With DFT-r2SCAN, we obtain for nickel(II) telluride [R3m] a permittivity at 633 nm (ε1) of -7.4 and a permittivity at 633 nm (ε2) of 19.

Calculations on La2CoCrO6 [P21/c] with r2SCAN+U yield a mean electron effective mass of 1.60 m_e.

With DFT-r2SCAN, we obtain for Sr3Ga2Si [Pnma] a states at the Fermi level per eV per atom of its element (Sr 4d) of 0.58, a states at the Fermi level per eV per atom of its element (Ga 4s) of 0.026, a states at the Fermi level per eV per atom of its element (Ga 4p) of 0.57 and a states at the Fermi level per eV per atom of its element (Si 3p) of 0.33.

Calculations on Ca2Zn5In [Cmcm] with DFT-r2SCAN yield a colour CIELAB (L*) of 85, a colour CIELAB (a*) of 0.00, a colour CIELAB (b*) of 10 and a colour CIELAB (C*) of 10.

Calculations on Ca2RuPt3Ge4 [P-4m2] with DFT-r2SCAN yield a states at Fermi level with spin-orbit coupling of 0.39 per eV per atom.

Calculations on K2Hf2O5 [Pnna] with DFT-r2SCAN yield a mean Bader charge (K) of 0.84 e, a mean Bader charge (Hf) of 2.66 e and a mean Bader charge (O) of -1.40 e.

Calculations on Lu3Cu4Si4 [Immm] with DFT-r2SCAN yield a states at the Fermi level of 0.20 per eV per atom.

Calculations on Y3Pd7Ag2 [R-3m] with DFT-r2SCAN yield an electrons per atom (filled shells, Y 4d) of 1.8, a band centre from the Fermi level (filled shells, Y 4d) of -2.63 eV, an electrons per atom (filled shells, Pd 4d) of 9.3, a band centre from the Fermi level (filled shells, Pd 4d) of -2.94 eV, an electrons per atom (filled shells, Ag 4d) of 9.8 and a band centre from the Fermi level (filled shells, Ag 4d) of -5.11 eV.

With DFT-r2SCAN, we obtain for HfTi3Ga4 [Pmma] an electrons per atom (filled shells, Hf 5d) of 3.3, a band centre from the Fermi level (filled shells, Hf 5d) of -2.34 eV, an electrons per atom (filled shells, Ti 3d) of 2.9, a band centre from the Fermi level (filled shells, Ti 3d) of -1.63 eV, an electrons per atom (filled shells, Ga 4s) of 1.1 and a band centre from the Fermi level (filled shells, Ga 4s) of -7.11 eV.

With r2SCAN+rVV10, we obtain for C9H18Cu2N7 [P-1] a formation energy of -0.07 eV/atom.

Calculations on CuTcI6 [C2/m] with r2SCAN+rVV10 yield a nearest neighbours (Cu–I) of 2.65 Å and a nearest neighbours (Tc–I) of 2.70 Å.

Calculations on Sr4InGa2 [R-3m] with DFT-r2SCAN yield a formation energy of -0.37 eV/atom.